At the TPSS level, the (110) surface of chalcopyrite MgSiN2 [I-42d] (9.8 Å film) shows an ionization potential of 5.30 eV.

At the DFT (r2SCAN) level, the InGaP2(11-20) surface [P3m1, #156] (8.1 Å film) shows an ionization potential of 5.67 eV.

According to DFT (PBEsol), an atomically thin sheet of Sn4SeS3 [Pm, #6] (2 layers) (remark: doubtful) has an ionization potential of 4.23 eV.

At the DFT (PBE) level, the Cd2V2O7(110) surface [C2/m, #12] (16.6 Å film) shows an ionization potential of 7.16 eV.

At the hybrid DFT (HSE06) level, a sheet of ZrSSe (remark: doubtful) shows an ionization potential of 6.33 eV.

According to DFT (PBEsol), the YLuAsBi(11-20) surface [R3m, #160] (4.2 Å film) has an ionization potential of 4.36 eV.

According to DFT (LDA), the Pb3STe2(100) surface [I4/mmm, #139] (11.1 Å film) has an ionization potential of 4.50 eV.

At the HSE06+D4 level, the Cu2InAlO4(10-10) surface [P-3m1, #164] (13.5 Å film) shows an ionization potential of 5.61 eV.